Calculated properties

transition-state theory on HSE06-D3(BJ)//r2SCAN+rVV10 predicts that the reaction O-H* + HfCp(NMe2)3 → O-Hf(C5H5)(NMe2)2* + HNMe2 (HfCp(NMe2)3 = (cyclopentadienyl)tris(dimethylamido)hafnium) on HfO$_2$($\bar{1}$11) (monoclinic, hydroxylated, terminal OH 2.3/nm², bridging OH 2.3/nm²) (1.31 nm² surface unit cell, gas-phase pressure of 10 Pa) (remark: r2SCAN+rVV10 missed its lab check on sticking probabilities; a lower path may exist) has a log10(net TOF / s⁻¹) at 150 °C, without competing reactions of 4.1, a log10(net TOF / s⁻¹) at 250 °C, without competing reactions of 4.1, a log10(net TOF / s⁻¹) at 350 °C, without competing reactions of 4.0 and a log10(net TOF / s⁻¹) at 450 °C, without competing reactions of 4.0.